{"compound": "α-cristobalite SiO2(101) surface with 4.9 single silanol groups per nm²", "system": "band of the symmetric N-C stretch of CH3 bonded to N (the lower in wavenumber of 2 such; one mode per cell) at the reacting site after the step Hf-O-H* + SiH(NMe2)3 → Hf-O-SiH(NMe2)2* + HNMe2 (earlier: HfCl4 binds at O-H and loses Cl as HCl, then H2O replaces the grafted group's Cl with OH, releasing HCl (three times)), 1.6 nm² cell", "method": "r2SCAN+rVV10", "remark": "such values missed their lab check in r2SCAN+rVV10; the product may have lower forms", "harmonic wavenumber [cm-1]": 956}
{"compound": "zinc-blende InP", "space_group": "#216", "system": "B-H pair (B_In–H_i), charge +1, C3v symmetry, local vibrational mode: the highest of 10, mainly a stretch of P-H", "method": "HSE06 at r2SCAN's lattice", "harmonic wavenumber (64-site cell, one k-point) [cm-1]": 2385}
{"compound": "otherwise H-passivated (110) surface of Si", "system": "band of the wag of SiH2 bonded to C and Ge (mixed with the rock of CH3 bonded to Si; Si-C stretch of CH3 bonded to Si; one mode per cell) at the reacting site after the step SiH3CH3(g) → SiH2CH3* + H* (at two bonded surface atoms (bare Ge and bare Ge)), 1.3 nm² cell", "method": "r2SCAN+rVV10", "remark": "the product may have lower forms", "harmonic wavenumber [cm-1]": 679, "harmonic wavenumber with D in place of H [cm-1]": 501}
{"compound": "Si0.5Ge0.5(100), with OH on each dimer's Si and H on its Ge, on alternate sides of the row", "system": "band of the Ge-H stretch of GeH bonded to Ge and two Si (one mode per cell) at the reacting site before the step O-H* + Hf(NMe2)4 → O-Hf(NMe2)3* + HNMe2, 1.2 nm² cell", "method": "rev-vdW-DF2", "remark": "one random arrangement of the alloy", "harmonic wavenumber [cm-1]": 1948}